Simulation summary

clean TiN(100), surface Ti atom (bonded to 5 N, and to N of the adsorbate; level with the adsorbate-free surface's top heavy atom) beside intact adsorbed Sn(NMe2)4, coverage = 0.86/nm2
functional: PBEsol ΔSCF on r2SCAN+rVV10 geometries
remark: its lab check passed, but had no case like this; its calibration, in a metal, may not carry over; at best metastable, as a reacted form is lower
core-level Ti 2p3/2 binding energy (from the Fermi level, calibrated to one measured line): 454.93 eV

hydroxylated anatase TiO2(001), with 4.7 terminal OH per nm², surface Ti atom (bonded to 5 O, and to O of the adsorbate; 1.6 Å below the adsorbate-free surface's top heavy atom; one of 2 alike) beside reacted MeSO3H (split into CH3O3S (on Ti) and H (on O)), coverage 0.78 per nm²
functional: r2SCAN ΔSCF on r2SCAN+rVV10 geometries
remark: its lab check passed, but had no case like this; the real surface's full reconstruction is left out; its calibration, in a metal, may not carry over; other products may be lower; less sure for a transition metal in a compound
core-level Ti 2p3/2 binding energy (from the vacuum level of the adsorbate-free surface, calibrated to one measured line): 463.59 eV

m-phase HfO₂(010) film between TiN(001) contacts, Ti atom (bonded to 5 N at 1.97 to 2.12 Å and 1 F at 2.37 Å; bonded to the added F; 2.2 Å into the electrode from the electrode's outer plane) at interstitial F (2.3 Å into the electrode from the electrode's outer plane) in a stack
functional: r2SCAN ΔSCF
remark: atoms' shifts narrowly missed their lab check; one small model of the interface; the stack has a lower, rebuilt form; includes a wider rearrangement of the stack; atoms move off their sites
core-level Ti 2p3/2 binding energy (from the Fermi level, calibrated to one measured line): 454.77 eV
core-level Ti 2p binding-energy shift (relative to the mean line inside the electrode without the defect): -0.32 eV

bare C54-TiSi2(001), surface Ti atom (bonded to 8 Si, and to C and Co of the adsorbate; 0.1 Å below the adsorbate-free surface's top heavy atom) beside reacted Co(CO)3(NO) (split into C3CoO3 (on Si and Ti), N (on Si and Ti) and O (on Si and Ti)), coverage 0.64 per nm²
functional: PBEsol ΔSCF on r2SCAN+rVV10 geometries
remark: its lab check passed, but had no case like this; the thin slab distorts; the surface is metastable, as it has a lower form; its calibration, in a metal, may not carry over; other products may be lower
core-level Ti 2p3/2 binding energy (from the Fermi level, calibrated to one measured line): 453.86 eV

pristine monoclinic HfO₂(1̄11), Ti atom (in I3Ti; bonded to 3 I, and to 2 O of the surface) of reacted TiI4 (split into I3Ti (on Hf and O) and I (on Hf)), coverage = 0.76/nm2
functional: PBEsol ΔSCF on r2SCAN+rVV10 geometries
remark: its lab check passed, but had no case like this; its calibration, in a metal, may not carry over; other products may be lower; less sure, as electrons probably drifted into a level that the hole pulls down; less sure for a transition metal in a compound
core-level Ti 2p3/2 binding energy (from the vacuum level of the adsorbate-free surface, calibrated to one measured line): 461.96 eV

metal-insulator-metal stack (amorphous SiO₂, TiN(001) electrodes, O excess of 1.7 atoms/nm²), Ti atom (bonded to 4 N at 1.94 to 2.14 Å and 1 O at 2.23 Å; 2.8 Å from the defect's centre; in the electrode's outer plane) at Al on N's site (2.0 Å into the amorphous SiO2 from the electrode's outer plane) in a stack
functional: PBEsol ΔSCF on r2SCAN geometries
remark: atoms' shifts narrowly missed their lab check; one small model of the interface; atoms move off their sites
core-level Ti 2p3/2 binding energy (from the Fermi level, calibrated to one measured line): 455.47 eV
core-level Ti 2p binding-energy shift (relative to the mean line inside the electrode without the defect): -0.08 eV
initial-state part of the Ti 2p shift (relative to the mean line inside the electrode without the defect): -0.08 eV
final-state (screening) part of the Ti 2p shift (relative to the mean line inside the electrode without the defect): 0.00 eV

clean Mo(110), Ti atom (bonded to 4 O, and to 2 Mo of the surface) of intact adsorbed Ti(OMe)4, coverage = 0.89/nm2
functional: r2SCAN ΔSCF on r2SCAN+rVV10 geometries
remark: its lab check passed, but had no case like this; its calibration, in a metal, may not carry over; less sure for a transition metal in a compound
core-level Ti 2p3/2 binding energy (from the Fermi level, calibrated to one measured line): 454.58 eV

bare Ti(0001), surface Ti atom (bonded to 9 Ti, and to Cl and W of the adsorbate; 0.1 Å above the adsorbate-free surface's top heavy atom; one of 2 alike) beside the adsorbed product of the step WCl5 → WCl4* + Cl*, coverage 0.84 per nm²
functional: PBEsol ΔSCF on r2SCAN+rVV10 geometries
remark: its lab check passed, but had no case like this; the product may have lower forms
core-level Ti 2p3/2 binding energy (from the Fermi level, calibrated to one measured line): 453.71 eV
core-level Ti 2p3/2 binding-energy shift (relative to the substrate's own line): -0.03 eV

clean W(110), Ti atom (in Br2Ti; bonded to 2 Br, and to 4 W of the surface) of reacted TiBr4 (split into Br2Ti (on W) and 2 × Br (on W)), coverage = 0.88/nm2
functional: RPBE ΔSCF on r2SCAN+rVV10 geometries
remark: its lab check passed, but had no case like this; its calibration, in a metal, may not carry over; other products may be lower; less sure for a transition metal in a compound
core-level Ti 2p3/2 binding energy (from the Fermi level, calibrated to one measured line): 454.15 eV

amorphous HfO2 between Ti3AlC(001) electrodes, Ti atom (bonded to 1 H at 1.97 Å, 1 C at 2.16 Å, 1 O at 2.29 Å and 3 Al at 2.64 to 3.20 Å; bonded to the added H; in the electrode's outer plane) at interstitial H (0.9 Å outside the electrode's outer plane) in a stack
functional: r2SCAN ΔSCF
remark: atoms' shifts narrowly missed their lab check; one small model of the interface; the stack's own moments are left out
core-level Ti 2p3/2 binding energy (from the Fermi level, calibrated to one measured line): 454.40 eV
core-level Ti 2p binding-energy shift (relative to the mean line inside the electrode without the defect): 0.18 eV

orthorhombic Hf0.5Zr0.5O2 between TiN(111) electrodes, Ti atom (bonded to 1 H at 1.82 Å and 3 N at 2.05 to 2.11 Å; bonded to the added H; in the electrode's outer plane that the polarization points towards) at interstitial H (1.8 Å into the orthorhombic Hf0.5Zr0.5O2 from the electrode's outer plane that the polarization points towards) in a stack
functional: r2SCAN ΔSCF
remark: atoms' shifts narrowly missed their lab check; one small model of the interface; the stack's own moments are left out
core-level Ti 2p3/2 binding energy (from the Fermi level, calibrated to one measured line): 454.63 eV
core-level Ti 2p binding-energy shift (relative to the mean line inside the electrode without the defect): -0.48 eV